{"formula": "carborundum", "sg": "P6_3mc, hexagonal", "case": "scandium replacing silicon at the carbon-core 30° Shockley partial basal dislocation, 4H polytype, Burgers vector 1/3⟨1-100⟩, line along ⟨11-20⟩, glide plane (0001), core structure: glide set, with its core atoms paired along the line, one defect per 12.3 Å of line", "xc": "DFT-r2SCAN", "d_NN(Sc), bulk, q = -1 [Å]": 2.11, "Löwdin atomic charge on Sc in the bulk (q = -1) [e]": 1.06}